Calculated properties

hafnon (HfSiO4), Ta_i diffusion, path: the lowest for long-range travel along one line, charge +2 / r²SCAN (remark: a rival form or path lies close; not checked against measurements) / migration volume ΔV_m = ∂E_m/∂P 1.1 Å3
cubic Y2O3 (Ia-3), C migration by the vacancy mechanism, path: the lowest for long-range travel, on O's site, paired with a vacancy of O, charge -2 / r²SCAN (remark: a rival form or path lies close; a doubtful electronic state; not checked against measurements) / migration volume ΔV_m = ∂E_m/∂P 5.4 Å3 / strain derivative of the migration barrier for biaxial strain in the (001) plane (tensile positive), minimum over orientations -137 meV/% / strain derivative of the migration barrier for biaxial strain in the (001) plane (tensile positive), maximum over orientations 33 meV/% / minimum strain derivative of the migration barrier over orientations, uniaxial stress along [110] (tensile strain positive) -106 meV/% / maximum strain derivative of the migration barrier over orientations, uniaxial stress along [110] (tensile strain positive) 56 meV/%
A-La2O3, La-vacancy-assisted migration of La-site Be, path: the lowest for long-range travel within one plane, charge -4 / r²SCAN (remark: the pair may not be bound; a rival form or path lies close; not checked against measurements) / migration volume ΔV_m = ∂E_m/∂P 12.9 Å3 / dE_m/dε for in-plane biaxial strain, (001) plane (ε > 0 in tension) -142 meV/% / minimum strain derivative of the migration barrier over orientations, uniaxial stress along [100] (tensile strain positive) -144 meV/% / maximum strain derivative of the migration barrier over orientations, uniaxial stress along [100] (tensile strain positive) 128 meV/%
B3 AlAs, Al-vacancy-assisted migration of Al-site Zn, path: the lowest for long-range travel, charge -4 / GGA-PBEsol (remark: the pair may not be bound; a rival form or path lies close; not checked against measurements) / migration volume ΔV_m = ∂E_m/∂P 0.6 Å3 / strain derivative of the migration barrier for biaxial strain in the (001) plane (tensile positive), minimum over orientations -36 meV/% / strain derivative of the migration barrier for biaxial strain in the (001) plane (tensile positive), maximum over orientations 63 meV/% / minimum strain derivative of the migration barrier over orientations, uniaxial stress along [110] (tensile strain positive) -21 meV/% / maximum strain derivative of the migration barrier over orientations, uniaxial stress along [110] (tensile strain positive) 41 meV/%
zinc-blende InP, Ni_i diffusion, path: the lowest for long-range travel, charge 0 / r²SCAN (remark: this method missed its lab check) / migration volume ΔV_m = ∂E_m/∂P -0.8 Å3 / dE_m/dε for in-plane biaxial strain, (001) plane (ε > 0 in tension) 3 meV/% / minimum strain derivative of the migration barrier over orientations, uniaxial stress along [110] (tensile strain positive) -25 meV/% / maximum strain derivative of the migration barrier over orientations, uniaxial stress along [110] (tensile strain positive) 29 meV/%
ZrSiO4 (I41/amd), Ge migration by the interstitial mechanism, path: the lowest for long-range travel along one line, charge 0 / r²SCAN (remark: a rival form or path lies close; not checked against measurements) / migration volume ΔV_m = ∂E_m/∂P 0.8 Å3 / dE_m/dε for in-plane biaxial strain, (001) plane (ε > 0 in tension) -57 meV/% / minimum strain derivative of the migration barrier over orientations, uniaxial stress along [100] (tensile strain positive) -38 meV/% / maximum strain derivative of the migration barrier over orientations, uniaxial stress along [100] (tensile strain positive) -16 meV/%
cubic C (Fd-3m), C-vacancy-assisted migration of C-site Sb, path: the lowest for long-range travel, charge -1 / GGA-PBEsol (remark: depends on the cell's size; the same calculation in r2SCAN missed its lab check) / migration volume ΔV_m = ∂E_m/∂P 5.8 Å3 / strain derivative of the migration barrier for biaxial strain in the (001) plane (tensile positive), minimum over orientations -479 meV/% / strain derivative of the migration barrier for biaxial strain in the (001) plane (tensile positive), maximum over orientations 107 meV/% / minimum strain derivative of the migration barrier over orientations, uniaxial stress along [110] (tensile strain positive) -237 meV/% / maximum strain derivative of the migration barrier over orientations, uniaxial stress along [110] (tensile strain positive) 332 meV/%
θ-TaN, N-vacancy-assisted migration of N-site S, path: the lowest for long-range travel within one plane / RPBE (remark: a rival form or path lies close; not checked against measurements) / migration volume ΔV_m = ∂E_m/∂P 2.6 Å3 / dE_m/dε for in-plane biaxial strain, (001) plane (ε > 0 in tension) -78 meV/% / minimum strain derivative of the migration barrier over orientations, uniaxial stress along [100] (tensile strain positive) -64 meV/% / maximum strain derivative of the migration barrier over orientations, uniaxial stress along [100] (tensile strain positive) 45 meV/%
bromellite (BeO), Ag_i diffusion, path: the lowest for long-range travel within one plane, charge 0 / GGA-PBEsol (remark: a rival form or path lies close; not checked against measurements) / migration volume ΔV_m = ∂E_m/∂P 3.8 Å3
rutile SnO2 (P42/mnm), S migration by the interstitial mechanism, path: the lowest for long-range travel along one line, charge +2 / HSE (remark: a rival form or path lies close; not checked against measurements) / migration volume ΔV_m = ∂E_m/∂P -3.7 Å3 / dE_m/dε for in-plane biaxial strain, (001) plane (ε > 0 in tension) -24 meV/% / minimum strain derivative of the migration barrier over orientations, uniaxial stress along [100] (tensile strain positive) -50 meV/% / maximum strain derivative of the migration barrier over orientations, uniaxial stress along [100] (tensile strain positive) 40 meV/%
cubic Au (Fm-3m), Au-vacancy-assisted migration of Au-site Ga, path: the lowest for long-range travel / GGA-PBEsol (remark: a rival form or path lies close; this method missed its lab check) / migration volume ΔV_m = ∂E_m/∂P 2.1 Å3 / strain derivative of the migration barrier for biaxial strain in the (111) plane (tensile positive), minimum over orientations -38 meV/% / strain derivative of the migration barrier for biaxial strain in the (111) plane (tensile positive), maximum over orientations 25 meV/% / minimum strain derivative of the migration barrier over orientations, uniaxial stress along [100] (tensile strain positive) -41 meV/% / maximum strain derivative of the migration barrier over orientations, uniaxial stress along [100] (tensile strain positive) 18 meV/%
rhombohedral LaAlO3, P_i diffusion, path: the lowest for long-range travel, charge -1 / HSE (remark: rough, as the host's stress is far from linear; depends on the cell's size; a rival form or path lies close; not checked against measurements) / migration volume ΔV_m = ∂E_m/∂P 6.3 Å3 / dE_m/dε for in-plane biaxial strain, (001) plane (ε > 0 in tension) -74 meV/% / minimum strain derivative of the migration barrier over orientations, uniaxial stress along [100] (tensile strain positive) -54 meV/% / maximum strain derivative of the migration barrier over orientations, uniaxial stress along [100] (tensile strain positive) 3 meV/%